DFT results

fluorite-type Sn2Pt (Fm-3m), Ni_{Pt}, substitution level 1/8 by DFT-r2SCAN => substitution energy E_sub 1.0 eV